DFT-r2SCAN gives the (110) surface of YRh2B2 (Fddd) an E_surf of 1.73 J/m2.
DFT-PBEsol predicts that the (010) surface of ThSiS4 (P21/c) has an E_surf of 0.39 J/m2.
DFT-r2SCAN predicts that the (210) face of NbO3Ta2 (P4/mmm) has an E_surf of 2.23 J/m2.
r2SCAN+rVV10 predicts that the (001) face of PaTe3 (P2_1/m) has an E_surf of 0.18 J/m2.
r2SCAN+U predicts that the (10-14) face of calcite-type BCrO3 has an E_surf of 1.21 J/m2.
DFT-r2SCAN predicts that the (150) surface of Hf2ZnN (Cmcm) has an E_surf of 1.77 J/m2.
r2SCAN+rVV10 gives the (111) face of Al2CNb3 (P4_132) an E_surf of 2.74 J/m2.
DFT-r2SCAN predicts that the (101) face of N5Ti4 (C2/m) has an E_surf of 1.30 J/m2.
r2SCAN+rVV10 gives the (103) surface of CdSnBi2 (I-42d) an E_surf of 0.49 J/m2.
DFT-r2SCAN gives the (11-2) surface of Li2Hf6Os5Cu2Sb6 (C2) (remark: may be polar) an E_surf of 1.54 J/m2.
DFT-r2SCAN predicts that the (130) face of GaIr4Sc5 (P4/m) has an E_surf of 1.77 J/m2.
DFT-r2SCAN predicts that the (100) face of Fe2Ir4MgSc (P4/mmm) has an E_surf of 2.18 J/m2.